Computed values

compound & space group & system & theory & remark & result \\
\hline
bare Mo(110) & - & C atom (in C6H18HfN3; bonded to 3 H and N; C-N 1.45 Å) of the adsorbed product of the step Hf(NMe2)4 → Hf(NMe2)3* + NMe2*, coverage 0.89 per nm² & PBEsol ΔSCF on r2SCAN+rVV10 geometries & not checked against measurements; the product may have lower forms; the hole is probably overscreened in this small cell; a charge-transfer final state, so the main line may lie higher & core-level C 1s binding-energy shift (relative to C bonded to 3 H and N in gaseous Hf(NMe2)4, a mean over 8 such atoms, after adding the adsorbate-free surface's work function) -0.35 eV \\
clean Ge(100)-p(2×2) with buckled dimers & - & Cl atom (bonded to B; one of 2 alike) of intact adsorbed BCl3, coverage = 0.78/nm2 & PBEsol ΔSCF on r2SCAN+rVV10 geometries & its lab check passed, but had no case like this; partly dissociated, with a bond stretched by over 18%; at best metastable, as a reacted form is lower & core-level Cl 2p3/2 binding energy (from the vacuum level of the adsorbate-free surface, calibrated to one measured line) 203.88 eV \\
otherwise H-covered Si(110) & - & reaction Ge2H5* + H* → GeH2* + GeH4(g) (elimination from an adsorbed fragment; the group's GeH3 leaves with the other site's H, and its Ge atom bonds to that site) at two bonded surface atoms (Ge-Ge2H5 and Ge-H), 1.25 nm² cell & RPBE//r2SCAN+rVV10 & not checked against measurements & reaction energy (to the separated products) 1.31 eV; reaction energy (to the adsorbed products, before desorption) 1.44 eV; desorption energy of the gaseous product -0.12 eV \\
threefold-coordinated Ge with a dangling bond, bonded to two Ge and one Si, near the interface of SiO2 on strain-relaxed Si0.25Ge0.75(001) & - & 0.5 Å into the Si0.25Ge0.75 from interface 2, total charge 0, reaction: Ge• + NH3 → Ge-NH2 + H & r2SCAN meta-GGA & one path at one site in one model; the bonds that change differ from those named; the released atom ends up bonded, not free; the reactants have a lower arrangement; not checked against measurements & forward barrier 0.97 eV; reaction energy (final less initial state) 0.56 eV \\
cubic GaP & F-43m & primary knock-on phosphorus atom, PKA bonded to 4 Ga, 144-atom supercell, T = 0 K, recoil about 3° off [100] and 52° from the direction to a bonded neighbor, impact parameter 1.8 Å with the Ga atom 4.2 Å ahead, single trajectory at a PKA energy of 13.1 eV & HSE06 on r2SCAN geometries & not checked against measurements & energy stored in the relaxed damage 7.57 eV \\
Cl-covered Rh(100) surface (atomic Cl adlayer) & - & A = 1.16 nm² & r2SCAN+rVV10//rev-vdW-DF2 & - & mean formation energy per adsorbate (0.9 per nm², against Cl2(g)) -2.77 eV; mean formation energy per adsorbate (3.4 per nm², against Cl2(g)) -2.74 eV; mean formation energy per adsorbate (5.2 per nm², against Cl2(g)) -2.60 eV; mean formation energy per adsorbate (6.9 per nm², against Cl2(g)) -2.45 eV; mean formation energy per adsorbate (7.7 per nm², against Cl2(g)) -2.33 eV; mean formation energy per adsorbate (8.6 per nm², against Cl2(g)) -2.24 eV \\
P replacing Si at the coincidence heterointerface of the tetragonal polymorph of WSi2, (110) face, and the Ta-terminated (0001) face of WC-prototype TaN & - & most compressed Si site, solute density 1/0.71 nm⁻², coincidence cell 4:9, twist 0.2°, ε(TaN) = 3.1%, 2.3% & r2SCAN meta-GGA & not checked against measurements; an idealized interface, with no sites tried inside the TaN & segregation energy from a substitutional site in bulk WSi2 (negative if bound) -0.10 eV \\
NH2/NH-terminated β-Si3N4(0001) (6.0 NH2 nm⁻², 6.0 NH nm⁻²) & - & reaction N-SiH2(NEt2)* + NH2 → N-SiH(NH2)(NEt2)* + H (ligand's substitution by a radical; following N-H* + SiH2(NEt2)2 → N-SiH2(NEt2)* + HNEt2; the grafted Si is bonded to one NH of the surface), surface supercell of 1.50 nm² & HSE06-D3(BJ)//r2SCAN+rVV10 with a CCSD(T) cluster correction & not checked against measurements; a barrierless path may exist; a higher saddle may lie on the way; a lower path may exist; an electron probably moves on adsorption; the surface has already gained unpaired spins & activation barrier (from the adsorbed state) 0.59 eV \\
Zn solute at the fcc Ir Σ7 (321)[-111] STGB & - & solute in place of Ir, solute density per area 1.21 nm⁻² & PBEsol + Landauer transport & the same calculation in r2SCAN missed its lab check on pure metals' clean boundaries; may not be converged & specific resistance added to the clean boundary's 0.006 fΩ m²; specific resistance 0.729 fΩ m²; mean electron reflection probability 59.6 %; Landauer conductance per area 0.8165 ×10¹⁵ S/m² \\
Pca2₁ HfO2 with Y on 3.12% and P on 3.12% of the cation sites & - & zero pressure, one Hf30YPO64 SQS & r2SCAN+rVV10 & not checked against measurements & lattice constant a 5.245 Å; lattice constant b 5.026 Å; lattice constant c 5.065 Å \\
(110) surface of RuAl with 4.0 terrace F per nm² & - & etch step *RuF + *F → RuF2(g) (the Ru is an adatom, and takes F from the terrace), cell area 1.00 nm² & r2SCAN+rVV10 & not checked against measurements; r2SCAN+rVV10's magnetism here may be an artefact; the open-shell product is less sure & overall barrier (largest rise from any state to a later one, desorption included) 4.51 eV \\
Cu & Fm-3m & solute Co on the (111) surface, unreconstructed, with the B step (close-packed, with a triangular microfacet), on the vicinal (332) surface with terraces 11.7 Å wide, one Co per 7.6 Å of step, relative to Co in place of a top-layer Cu atom in the terrace's middle & DFT (PBEsol) & not checked against measurements & site energy (in place of a step-edge Cu atom) 0.25 eV; site energy (in place of a top-layer Cu atom at the step's foot) -0.20 eV; site energy (attached to the step as an adatom, with the extra Cu atom at the bulk's energy) 0.77 eV; site energy (as an adatom on the terrace, with the extra Cu atom at the bulk's energy) 1.61 eV \\
AlAs & F-43m & Mg on Al's site at the As core of the 90° Shockley partial, Burgers vector 1/6⟨112⟩, line along ⟨110⟩, glide plane (111), core structure: glide set, with the double-period reconstruction, one defect per 16.1 Å of line & HSE06 on r2SCAN geometries & the same calculation in r2SCAN missed its lab check in Si; includes the potential of a charged line, which depends on the cell & binding energy to the dislocation (positive if they attract, charge -1) 0.83 eV \\
amorphous mixed oxide of indium, gallium and zinc in the atomic proportions 1:1:2 & - & O atom (bonded to 1 Ga and 2 Zn; 3.35 Å from the defect) at interstitial H (charge -1; as H on metal; nearest metals Zn at 1.6 Å, Ga at 1.8 Å, Zn at 2.9 Å, Ga at 3.0 Å and Ga at 3.3 Å) & r2SCAN meta-GGA & not checked against measurements; a learned potential made the glass; usually not the lowest form at this charge; includes a lasting rearrangement of the glass; without the cell's charged background, about 0.2 eV higher per unit of positive charge; with the core hole its sign may differ & initial-state O 1s binding-energy shift (relative to its element's mean in the defect-free film) -0.18 eV; initial-state O 1s binding-energy shift (relative to the same atom without the defect) 0.17 eV \\
monoclinic Ga2O3 & - & Fe on the Ga site next to Ge on the Ga site, charge +1, spin 5/2, on the Ga site with 4 O at a mean 1.84 Å and the Ga site with 6 O at a mean 2.00 Å, about C1 symmetry, nucleus: Ge with 4 O at 1.75 to 1.77 Å, part of the defect, 3.51 Å from the atom with the most spin & r2SCAN on HSE06 geometries & the isotropic part lacks core polarization & isotropic ⁷³Ge hyperfine coupling a -0.53 MHz; axial ⁷³Ge hyperfine coupling b (A∥ = a + 2b) -0.05 MHz \\
reaction ZrF4(g) + 8 SiH3Cl(g) → ZrSi2(s) + 4 SiCl2(g) + 2 SiF2(g) + 12 H2(g) & - & - & r2SCAN+rVV10//rev-vdW-DF2 & this method missed its lab check, putting depositions too far uphill & electronic reaction energy 9.13 eV; reaction free energy with each gas at 1 bar (200 °C) 3.34 eV; reaction free energy with each gas at 1 bar (300 °C) 2.27 eV; reaction free energy with each gas at 1 bar (400 °C) 1.19 eV \\